DD-PBE0 on HSE06 geometries predicts that a defect pair of the O vacancy and a substitutional W impurity at the Hf site (V_O–W_Hf) in monoclinic hafnium(IV) oxide (charge 0, spin 1, on the O site with 4 Hf at a mean 2.20 Å, about C1 symmetry, nucleus: Hf with 6 O at 2.02 to 2.24 Å, 3.36 Å from the atom with the most spin) (remark: hardly checked against measurements for such a metal; the isotropic part lacks core polarization) has an isotropic hyperfine coupling constant of ¹⁷⁷Hf of -10.5 MHz and a ¹⁷⁷Hf dipolar HFC A_dip (A∥ = A_iso + 2A_dip) of -0.56 MHz.